densified amorphous SiO2 | DD-PBE0 on r²SCAN+rVV10 cells (remark: the glass is a bond-switching model) | calculated band gap measured between the tail-state edges 10.23 eV
subsurface N interstitial at the Al-terminated RuAl(100) surface, 1.4 N atoms/nm², most stable site 2.15 to 4.3 Å deep | rev-vdW-DF2 | vibrational wavenumber of N in the frozen host (lowest of its three modes) 491 cm⁻¹ | middle of the three vibrational frequencies of N (host atoms fixed) 492 cm⁻¹ | highest of the three N normal-mode frequencies in a rigid host 748 cm⁻¹
a-Si₃N₄ surface bearing 4.3 NH₂ groups and 4.3 NH groups per nm², reaction RuO4 → RuO4* (in which the surface's Si-N bond parts) at a full inhibitor layer of butyltrihydroxysilane (bound by Si(nBu)(OH)3 + NH2* → SiC4H11O3* + NH3; 3.4 per nm²), less one molecule per cell,, 1.16 nm² cell, gas at 10 Pa | transition-state theory on rev-vdW-DF2//r²SCAN+rVV10 (remark: not checked against measurements; a structure isn't fully relaxed; from a constrained structure, not a true saddle; its edge-sharing tetrahedra may be unusually reactive; one patch of a glass that a learned potential made; other bonds change too; the reference layer relaxed to a lower form; the slab has a lower form; with estimated vibrations) | log10 of the forward rate constant from the adsorbed state (s⁻¹) at 250 °C -31.4
clean monoclinic HfO₂(1̄11) surface, one impact of a neutral 5 eV H atom, incident along the normal, aimed at a point 0.1 Å from the highest Hf atom, on a line that passes 1.69 Å from O at the top and 0.10 Å from Hf 0.9 Å below the top, slab at 0 K, depths below the host's highest atom, negative above it | r²SCAN molecular dynamics (remark: one trajectory, not a mean) | instantaneous penetration depth of the projectile at 0.3 fs -2.81 angstrom | instantaneous penetration depth of the projectile at 2.3 fs -2.18 angstrom | instantaneous penetration depth of the projectile at 4.3 fs -1.55 angstrom | instantaneous penetration depth of the projectile at 6.3 fs -0.92 angstrom | instantaneous penetration depth of the projectile at 9.2 fs -0.34 angstrom | instantaneous penetration depth of the projectile at 10 fs -0.40 angstrom
fluorosilicate glass (SiOF) with 7 atomic percent fluorine (model composition Si₃₆F₈O₆₈), one Xe atom, at one cell's bottleneck, in a ring of 11 Si and 11 O atoms, centred 1.55 Å from the nearest atom of the undisturbed glass, closest contact Xe to F 2.80 Å | r²SCAN+rVV10 (remark: not checked against measurements; the glass is a bond-switching model) | permeation barrier (highest point on the lowest-barrier path through the glass, relative to the free gas) 2.12 eV | E_TS − E_min for diffusion (TS: highest point of the easiest path through the glass, min: lowest-energy site) 2.39 eV | change in the permeation barrier due to zero-point motion 0.01 eV
orthorhombic ZrO₂ (Pca2₁), Ce incorporated on the Zr sublattice, with the pure elements as reservoirs | r²SCAN with HSE06 band edges (remark: not checked against measurements) | E_form (E_F at midgap) 0.67 eV | favoured charge state with the Fermi energy at the middle of the band gap 0.00 e
wurtzite polymorph of Al₀.₆₇Sc₀.₃₃N with P substituting for 8.33 of every 100 anions, stress-free, one quasi-random Al32Sc16P4N44 cell | r2SCAN (remark: the same calculation in r2SCAN+rVV10 missed its lab check) | ordinary component of the high-frequency dielectric tensor, E ⊥ c 5.41 | ion-clamped dielectric constant parallel to c 5.86
amorphous InGaZnO₄ quenched at 270 K/ps, Zn atom (neighbours O at 1.90, 1.97 and 2.10 Å; H at 1.62 Å; nearest metal Zn at 2.83 Å; 1.62 Å from the defect) at an O vacancy holding two H (charge 0; as two H on metals; the missing O was bonded to 3 Zn; nearest metals Zn at 1.6 Å, Zn at 2.1 Å, Zn at 2.3 Å, Zn at 3.1 Å and In at 3.7 Å) | LAK on r²SCAN geometries (remark: such values missed their lab check; a learned potential made the glass) | C_Q(⁶⁷Zn) 20.1 MHz | EFG asymmetry parameter η 0.24
hcp Ru (P63/mmc), Pd on Ru's site | r2SCAN (remark: the same calculation in PBEsol missed its lab check) | P_min, lowest principal value of the elastic dipole tensor P_ij (P > 0 for expansion) 2.0 eV | second-largest principal component of the elastic dipole tensor (positive if the defect expands the lattice) 2.0 eV | largest eigenvalue of the defect force-dipole tensor (positive when the defect expands the lattice) 3.2 eV
hexagonal Pd₂Si (P6̄2m), freestanding 0.65 nm (112̄0) film, 10 atomic layers, unlike faces with the top one Pd-terminated and cut 0.44 Å above the next Pd layer, 300 K, current along [1-100] | r2SCAN (remark: not checked against measurements) | width-normalized ballistic conductance 3.61 G₀/nm | ballistic conductance normalised to cross-sectional area 0.431 ×10¹⁵ S/m² | ballistic conductance per unit area relative to bulk 1.23 | fraction of bulk conductivity at the same constant scattering time 0.785
the gas-phase reaction TiH3 → TiH2 + H | CCSD(T)//PBE0-D3(BJ) (remark: not checked against measurements) | bond dissociation enthalpy at 298 K 261.8 kJ/mol
bare CoSi2(111), ending in a Si-Co-Si trilayer, S atom (bonded to 2 O, and to Co of the surface) of intact adsorbed SO2, coverage 0.91 per nm² | r²SCAN on r²SCAN+rVV10 geometries | ground-state q_Bader(S) 1.21 e | Q_Bader of S (final state, incl. core-hole charge) 0.79 e | extra electrons in the adsorbate's Bader volumes with the core hole relative to the ground state (overestimate of charge transfer) 0.79